DFT results

HfZrNb2O8 (hafnium zirconium niobium oxide) in P2/m; DFT (PBE); lattice constant a 6.179 Å; lattice constant b 3.568 Å; lattice constant c 6.193 Å; density 7.523 g/cm³; mean distance to the nearest neighbour 2.173 Å; β of the conventional cell 109.4 °
AuBiH4 in Cmmm; PBE+D3(BJ); density of states within about 0.2 eV of the Fermi level 0.244 states/eV per atom
Ru2PAs in Pmc2_1, [010]–[001] shear strain: +2.25%; PET-MAD-S 1.6 (machine-learned potential); energy relative to the unstrained cell 1.794 meV/atom; shear stress 1.706 GPa
Ta3WO8 (tantalum tungsten oxide) in P2/m; DFT (r2SCAN) (remark: doubtful: it includes the strain energy of another functional's geometry); energy of formation -2.6 eV per atom
LaSc2S4I in P4/mmm; DFT (PBE); elastic constant C13 31.13 GPa; elastic constant C33 70.75 GPa; elastic constant C44 6.17 GPa; Poisson's ratio (Hill average) 0.371; longitudinal speed of sound in a polycrystal 4.682 km/s; transverse speed of sound in a polycrystal 2.123 km/s
Cu3TaTe3Se in R3m, (10-10) in-plane biaxial strain of +1.2%; DFT (PBEsol); lattice constant c 10.32 Å; density 6.976 g/cm³; mean distance to the nearest neighbour 2.490 Å; longest distance from Cu to its first shell of neighbours 2.956 Å
L10 TiAl; DFT-LDA; density of states within about 0.2 eV of the Fermi level 0.899 states/eV per atom; mean Fermi velocity 3.735 10⁵ m/s; energy relative to the P-6m2 structure -169.9 meV/atom
HfVB2 in Pmn21, +0.75% shear strain between [001] and [010]; DFT (PBEsol); density of states within about 0.2 eV of the Fermi level 0.414 states/eV per atom; energy relative to the unstrained cell 0.357 meV/atom; shear stress 1.416 GPa